Calculated properties

DFT-r2SCAN predicts that diffusion of the pair of substitutional Cl and a vacancy on Al sites along the coincidence interface of Al3Sc(111) with O-terminated α-quartz SiO2(0001) (3:4 lattice match, 30° rotation, strains of 1.7% and 1.7% in SiO₂) (remark: this method missed its lab check; an idealized interface; a lower structure may exist) has an energy of the defect at the boundary minus that of the same defect in bulk Al₃Sc of -4.73 eV.
DFT-r2SCAN gives diffusion of the pair of substitutional Si and a vacancy on Al sites along the Σ5 (210)[001] symmetric tilt grain boundary in L12 Al3Sc (remark: not checked against measurements) an energy of the defect at the boundary minus that of the same defect in bulk Al₃Sc of -1.30 eV.